Q: What does r2SCAN give for Sc2CoGe2 [C2/m]?
A: The mean Bader charge (Sc) is 1.52 e, the mean Bader charge (Co) is -0.59 e and the mean Bader charge (Ge) is -1.23 e.

Q: What does r2SCAN+rVV10 give for Tl3CrSn2Se6 [C2/m]?
A: The nearest neighbours (Cr–Se) is 2.55 Å, the nearest neighbours (Sn–Se) is 2.81 Å and the nearest neighbours (Tl–Se) is 3.20 Å.

Q: What does r2SCAN give for the 193Ir nuclear gamma resonance (NGR) spectrum of Hf3Ni2IrGa3 [P-62m]?
A: The isomer shift against Ir metal (Ir) is 0.71 mm/s.

Task: estimate the r2SCAN result for Rb2Mg2TeO6 [C2/m].
Answer: mean Bader charge (Rb) 0.86 e, mean Bader charge (Mg) 1.75 e, mean Bader charge (Te) 3.34 e and mean Bader charge (O) -1.43 e